Simulation summary

| Formula | Symmetry | System | Method | Vacuum work function [eV] |
|---|---|---|---|---|
| orthorhombic TiW | Cmmm | (100)-oriented surface, 9.4 Å thick film | DFT (PBEsol) | 3.9 |
| tetragonal PdPb<sub>2</sub> | I4/mcm | (101)-oriented surface, 11.3 Å thick film | DFT (r2SCAN) | 4.0 |
| trigonal Rh<sub>3</sub>Si<sub>2</sub> | P-3m1 | (0001)-oriented surface, 10.1 Å thick film | revPBE | 4.2 |
| Ge4SiC3 | P3m1 | (11-20) surface, 6.7 Å film | PW91 | 4.5 |